Formula	System	Theory	Remark	Result
m-HfO2	Re substituting for Hf, N↑ − N↓ equivalent to 0 μB at q = -3 and 1 μB at q = -4, higher-lying local minimum at q = -3	hybrid DFT (HSE06)	one charge is never the lowest (negative U); a lower electronic state was found; the host also self-traps holes; such values missed their lab check	emission bandwidth at 0 K for hole capture by a center of charge -4 0.49 eV
4H-SiC	C monovacancy, at the k site of C, total magnetic moment 1 μ_B for q = -1 and 0 μ_B for q = -2	DD-r²SCAN	one charge is never the lowest (negative U); this level is far from its measurements; such values missed their lab check	emission bandwidth at 0 K for hole capture by a center of charge -2 0.36 eV
β-Si3N4	Zr substituting for Si, net spin moment: 0 μB for charge 0, 1 μB for charge -1	hybrid DFT (HSE06)	such values missed their lab check	emission bandwidth at 0 K for hole capture by a center of charge -1 0.56 eV